First-principles data

[PET-OMat-S (machine-learned potential)] MoAl5 in P-1, neutral aluminum vacancy (V(Al)) (next to 9 Al and 3 Mo), in the molybdenum-rich limit, using a cell of 36 atoms: formation energy E_f = 1.03 eV
[PET-OMat-S+D3(BJ) (machine-learned potential)] ordered Ga0.5Al0.5Sb in P3m1, neutral gallium vacancy (V(Ga)) (site 2 of 3), 36-atom cell, μ_i = μ_i(pure element): formation energy E_f = 2.07 eV
[PBE] cubic AlP, neutral lithium at an interstitial site (Li(i)), in the phosphorus-rich limit, using a cell of 32 atoms (remark: doubtful: it includes the strain energy of another functional's geometry): formation energy E_f = 0.52 eV
[PBE] SnGe3Si2N8 in Pm, neutral nitrogen vacancy (V(N)) (site 8 of 8), 28-atom cell, μ_i = μ_i(pure element): formation energy E_f = 1.61 eV
[PET-OMat-S (machine-learned potential)] Ta4CN in P-3m1, neutral nitrogen vacancy (V(N)), 24-atom cell, μ_i = μ_i(pure element): formation energy E_f = 2.51 eV
[PBEsol] CoPt3Al6 in P3m1, neutral antisite cobalt on the aluminum sublattice (Co(Al)) (site 4 of 6), 30-atom cell, μ_i = μ_i(pure element): formation energy E_f = 2.39 eV
[PBEsol] ordered Al0.75In0.25Sb in P-43m, neutral indium vacancy (V(In)), 32-atom cell, μ_i = μ_i(pure element): formation energy E_f = 2.10 eV
[MACE-MPA-0+D3(BJ) (machine-learned potential)] Ba2BiSbO4Cl2 in Amm2, neutral antisite bismuth on the barium sublattice (Bi(Ba)) (site 2 of 2), 30-atom cell, μ_i = μ_i(pure element): formation energy E_f = 3.85 eV
[PBE] Sn3Se2Te in P-3m1, neutral Sn-on-Te antisite, 24-atom cell, from the pure elements (remark: doubtful: it includes the strain energy of another functional's geometry): formation energy E_f = 1.33 eV
[PBEsol] SrSi2 in P4332, neutral hydrogen at an interstitial site (H(i)), in the silicon-rich limit, using a cell of 24 atoms (remark: doubtful): formation energy E_f = 0.23 eV
[PBEsol] HfZr2CN2 in P3m1, neutral Hf vacancy, 24-atom cell, from the pure elements: formation energy E_f = 5.76 eV
[RPBE] cubic SrTiO3 in Pm-3m, neutral oxygen vacancy (V(O)), 40-atom cell, μ_i = μ_i(pure element) (remark: doubtful: it includes the strain energy of another functional's geometry): formation energy E_f = 4.94 eV
[WC] NbS2, neutral sulfur vacancy (V(S)) in a sheet, in the sulfur-rich limit, using a cell of 36 atoms (remark: doubtful: it includes the strain energy of another functional's geometry): formation energy E_f = 1.89 eV
[MACE-MPA-0 (machine-learned potential)] SnS2, neutral antisite sulfur on the tin sublattice (S(Sn)) in a sheet, in the tin-rich limit, using a cell of 36 atoms: formation energy E_f = 3.81 eV
[PBEsol] Sn2SiGe3 in P3m1, neutral Sn-on-Si antisite (next to 4 Sn), 36-atom cell, from the pure elements (remark: doubtful): formation energy E_f = 0.02 eV
[PBEsol] CrSiTe3, neutral chromium vacancy (V(Cr)) in a sheet, 30-atom cell, μ_i = μ_i(pure element): formation energy E_f = 1.93 eV